r2SCAN+rVV10 run on lone magnesium atom on a free-standing one-layer 1H-MoTe2 membrane with one vacant Te column (two Te atoms missing) (remark: not checked against measurements; may not be converged; assumes that the spin changes freely; leaving the opening costs more) finished: energy barrier for passing through the monolayer from the landing site = 0.72 eV
r2SCAN+rVV10 run on lone Zr atom on a substrate-free pristine 1T-PtS2 single layer (remark: not checked against measurements; may not be converged; a trap on the path costs more to leave) finished: energy barrier for passing through the monolayer from the landing site = 0.45 eV
RPBE on r2SCAN+rVV10 geometries run on one calcium atom on free-standing monolayer 1H-WSe2 with oxygen in place of one selenium of the upper face (remark: not checked against measurements; assumes that the spin changes freely) finished: permeation barrier through the sheet from the upper side, relative to the adsorption site where the atom lands = 4.49 eV, bottom-to-top penetration barrier (E_b) from the as-landed adsorbed state = 3.65 eV
rev-vdW-DF2 on r2SCAN+rVV10 geometries run on one Se atom on free-standing graphene with a single C vacancy whose 3 rim atoms are replaced by N (remark: r2SCAN+rVV10 missed the one such barrier measured; bonds of the sheet break open; the atom probably desorbs more easily than it passes; partly strain, at r2SCAN+rVV10's lattice constant) finished: energy barrier for passing through the sheet from the landing site = 3.56 eV
RPBE on r2SCAN+rVV10 geometries run on lone cesium atom on a free-standing one-layer 1H-MoTe2 membrane with one vacant Te column (two Te atoms missing) (remark: not checked against measurements) finished: energy barrier for passing through the monolayer from the landing site = 2.56 eV
HSE06-D3(BJ) on r2SCAN+rVV10 geometries run on one Se atom on a free-standing hexagonal BN monolayer with one N atom and its three nearest neighbours removed and each of the 6 pore-edge atoms saturated by one H (remark: r2SCAN+rVV10 missed the one such barrier measured; the atom probably desorbs more easily than it passes; partly strain, at r2SCAN+rVV10's lattice constant) finished: energy barrier for passing through the sheet from the landing site = 1.69 eV
RPBE-D3(0) on r2SCAN+rVV10 geometries run on one sulfur atom on free-standing single-layer hexagonal BN containing a single boron vacancy (remark: r2SCAN+rVV10 missed the one such barrier measured; only between two bound sites, not for getting free; leaving the opening costs more; partly strain, at r2SCAN+rVV10's lattice constant) finished: energy barrier for passing through the sheet from the landing site = 2.63 eV
r2SCAN+rVV10 run on 1H-MoS2 monolayer (free-standing) with two nearest-possible S vacancies on opposite faces, plus one Br atom (remark: r2SCAN+rVV10 missed the one such barrier measured; bonds of the sheet break open; new bonds form within the sheet; the atom probably desorbs more easily than it passes) finished: energy barrier for passing through the sheet from the landing site = 3.97 eV
HSE06+rVV10 on r2SCAN+rVV10 geometries run on single Hf atom on S-deficient freestanding monolayer 1T-TiS2, one S atom removed from the top surface (remark: not checked against measurements; the atom pulls one of the sheet's from its place; a trap on the path costs more to leave; from below, a trap on the path costs more to leave) finished: permeation barrier through the sheet from the upper side, relative to the adsorption site where the atom lands = 0.85 eV, bottom-to-top penetration barrier (E_b) from the as-landed adsorbed state = 0.70 eV
HSE06+rVV10 on r2SCAN+rVV10 geometries run on single Pb atom on Se-deficient freestanding monolayer 1T-HfSe2, one Se atom removed from the top surface (remark: not checked against measurements; may not be converged; assumes that the spin changes freely) finished: permeation barrier through the sheet from the upper side, relative to the adsorption site where the atom lands = 3.84 eV, bottom-to-top penetration barrier (E_b) from the as-landed adsorbed state = 2.41 eV
rev-vdW-DF2 on r2SCAN+rVV10 geometries run on single Zr atom on free-standing ML 1T-SnS2 with a top-bottom S vacancy pair at the shortest possible separation (remark: not checked against measurements; a trap on the path costs more to leave) finished: energy barrier for passing through the monolayer from the landing site = 1.43 eV
rev-vdW-DF2 on r2SCAN+rVV10 geometries run on one Si atom on free-standing graphene with a divacancy rebuilt as three pentagons and three heptagons (remark: r2SCAN+rVV10 missed the one such barrier measured; bonds of the sheet break open; partly strain, at r2SCAN+rVV10's lattice constant) finished: energy barrier for passing through the sheet from the landing site = 3.15 eV, energy at the permeation saddle point (free-atom limit taken as zero) = 0.01 eV, penetration TS energy referenced to an adatom on the defect-free sheet = 0.69 eV